DFT results

DFT-PBE run on Cd5S2Se2Te in I-4m2 finished: conduction-band effective mass = 0.06 m_0
DFT-PBEsol run on Al4P3As in Amm2, no. 38 (remark: doubtful: it includes the strain energy of another functional's geometry) finished: formation enthalpy = -0.53 eV atom⁻¹